Calculated properties

A surface Ti atom (bonded to 5 N, and to O of the adsorbate; 0.2 Å above the adsorbate-free surface's top heavy atom) beside intact adsorbed MeCHO on bare TiN(100) surface (coverage 0.86 per nm²) was studied in r2SCAN ΔSCF on r2SCAN+rVV10 geometries (remark: its lab check passed, but had no case like this; its calibration, in a metal, may not carry over), where its Ti 2p3/2 core-level binding energy (CLBE, Fermi-level reference, aligned to one measured peak) equals 455.49 eV. the aqueous cleavage of the Si-O bond of Si(CH3)3-OSi(OH)3 (a cluster model of a silylated oxide or low-k film) by H2O2 (keeping its O-O bond) (3 further explicit waters, etchant at 1 mol/L, associative path) was studied in LC-ωPBE-D3(BJ)/SMD//B3LYP-D4 (remark: this method missed its lab check), where its Gibbs free energy of the reactant complex relative to the separated reactants at 25 °C equals 20.3 kJ/mol, its Gibbs free energy of the intermediate (adduct) relative to the separated reactants at 25 °C equals 140.8 kJ/mol and its Gibbs free energy of the product complex relative to the separated reactants at 25 °C equals 43.2 kJ/mol.